Simulation summary

| formula | case | functional | sphere-projected magnetic moment of the leaving fragment at 98.8 fs [μB] | sphere-projected magnetic moment of the leaving fragment at 119.8 fs [μB] | sphere-projected magnetic moment of the leaving fragment at 143.8 fs [μB] | sphere-projected magnetic moment of the leaving fragment at 173.8 fs [μB] | sphere-projected magnetic moment of the leaving fragment at 205.3 fs [μB] | sphere-projected magnetic moment of the leaving fragment at 238.3 fs [μB] |
|---|---|---|---|---|---|---|---|---|
| initially bare monoclinic HfO2(-111), then modified (added HCl: 3.1 per nm²) | recoil ejection of HfCl from the surface, kick along the outward normal to the group HfCl as a whole, which has 5 Hf-O bonds to the surface and whose Hf lies 2.47 Å below the highest atom, 1.31 nm² cell at 0 K, one trajectory after a recoil of 25.35 eV, the departing fragment being the kicked atoms with any ligands that hung on them, less any that have broken away | r2SCAN molecular dynamics | 0.00 | 0.00 | 0.00 | 0.00 | 0.00 | 0.00 |